tetragonal ZrMoPd6 (space group I41/amd, #141) by r2SCAN -> mass density 11.12 g cm⁻³, energy above the convex hull of competing phases 51 meV atom⁻¹, cohesive energy of the solid 4.92 eV per atom, DOS(E_F) 0.49 per eV per atom
monoclinic CuVO3 (space group P21/m, #11) by r2SCAN -> mass density 4.93 g cm⁻³, energy above the convex hull of competing phases 47 meV atom⁻¹, cohesive energy of the solid 5.29 eV per atom
rhombohedral Li3Cr3S4I4 (space group R3m, #160) by r2SCAN -> mass density 4.03 g cm⁻³, energy above the convex hull of competing phases 191 meV atom⁻¹, cohesive energy of the solid 3.25 eV per atom
hexagonal CsLiPt (space group P63/mmc, #194) by PBE -> mass density 6.26 g cm⁻³, energy above the convex hull of competing phases 312 meV atom⁻¹, cohesive energy of the solid 2.72 eV per atom
hexagonal Mn3SbTe2 (space group P63/mmc, #194) by r2SCAN -> mass density 6.31 g cm⁻³, cohesive energy of the solid 3.19 eV per atom, DOS(E_F) 0.274 per eV per atom
monoclinic CaMgMnN2 (space group P21/m, #11) by r2SCAN -> mass density 3.81 g cm⁻³, energy above the convex hull of competing phases 45 meV atom⁻¹, cohesive energy of the solid 4.17 eV per atom
monoclinic BaSrS4 (space group C2, #5) by r2SCAN+rVV10 -> mass density 3.60 g cm⁻³, energy above the convex hull of competing phases 47 meV atom⁻¹, cohesive energy of the solid 4.41 eV per atom
tetragonal Cs2AgNiF6 (space group P4/mmm, #123) by r2SCAN+U -> mass density 5.61 g cm⁻³, energy above the convex hull of competing phases 30 meV atom⁻¹
Li2NiFeO4 (space group P2/m) by HSE06 -> mass density 4.59 g cm⁻³
monoclinic YThPSe3 (space group P21/m, #11) by r2SCAN+rVV10 -> mass density 7.04 g cm⁻³, energy above the convex hull of competing phases 54 meV atom⁻¹, cohesive energy of the solid 5.53 eV per atom, DOS(E_F) 0.07 per eV per atom
BaZnPb (space group P63/mmc) by r2SCAN -> mass density 6.86 g cm⁻³, energy above the convex hull of competing phases 19 meV atom⁻¹, cohesive energy of the solid 2.66 eV per atom, DOS(E_F) 0.13 per eV per atom
NbW3 (space group Fm-3m), no spin by r2SCAN -> mass density 16.40 g cm⁻³, cohesive energy of the solid 7.65 eV per atom, DOS(E_F) 0.422 per eV per atom